Lu2NiZn (Amm2) by DFT-r2SCAN -> density of electronic states g(E) within roughly 0.2 eV on either side of the Fermi level 0.735 states/eV per atom, average Fermi velocity 3.515 10⁵ m/s
LuRu2 (Fd-3m) by rMS-RPBEl -> density of electronic states g(E) within roughly 0.2 eV on either side of the Fermi level 1.114 states/eV per atom
Hf5Se (C2/m), on the lattice of Hf5Te by GAM -> density of electronic states g(E) within roughly 0.2 eV on either side of the Fermi level 1.054 states/eV per atom
Ba2ScSnO6 (Fm-3m) by DFT-PBEsol -> density of electronic states g(E) within roughly 0.2 eV on either side of the Fermi level 0.783 states/eV per atom
SrPdGa3 (I4mm) by AM05 -> density of electronic states g(E) within roughly 0.2 eV on either side of the Fermi level 0.421 states/eV per atom
AlYSn2 (I4/mmm) by HISS -> density of electronic states g(E) within roughly 0.2 eV on either side of the Fermi level 0.334 states/eV per atom, average Fermi velocity 9.087 10⁵ m/s
YZnNiSn2 (I-4m2) by mTASK -> density of electronic states g(E) within roughly 0.2 eV on either side of the Fermi level 0.210 states/eV per atom
MgHfPd2 (Fm-3m), +2% biaxial strain in the (111) plane by LAK -> density of electronic states g(E) within roughly 0.2 eV on either side of the Fermi level 0.546 states/eV per atom, average Fermi velocity 6.345 10⁵ m/s, elastic strain energy 8.540 meV per atom, average in-plane normal stress (+ tensile, − compressive) 3.711 GPa
TiRuNiAl (F-43m) by MS2 -> density of electronic states g(E) within roughly 0.2 eV on either side of the Fermi level 0.749 states/eV per atom, average Fermi velocity 3.182 10⁵ m/s
Ca2ZnGa (Fm-3m) by SCAN -> density of electronic states g(E) within roughly 0.2 eV on either side of the Fermi level 0.526 states/eV per atom, average Fermi velocity 7.477 10⁵ m/s
Hf4N3 (I4/mmm), on the lattice of Nb4N3 by DFT-r2SCAN -> density of electronic states g(E) within roughly 0.2 eV on either side of the Fermi level 0.428 states/eV per atom
Au4Cu (I4/mmm) by TM -> density of electronic states g(E) within roughly 0.2 eV on either side of the Fermi level 0.297 states/eV per atom